{"compound": "delafossite copper indium oxide", "space_group": "R-3m", "method": "r²SCAN+U", "shear modulus [GPa]": 39, "Young's modulus [GPa]": 106}
{"compound": "SrCoF5", "space_group": "P2_1/c", "method": "r²SCAN+U", "shear modulus [GPa]": 29, "Young's modulus [GPa]": 76}
{"compound": "3R-LiTiS2", "space_group": "R-3m", "method": "r²SCAN+rVV10", "shear modulus [GPa]": 48, "Young's modulus [GPa]": 115}
{"compound": "Sc3P2S", "space_group": "Immm", "method": "r2SCAN meta-GGA", "shear modulus [GPa]": 74, "Young's modulus [GPa]": 180}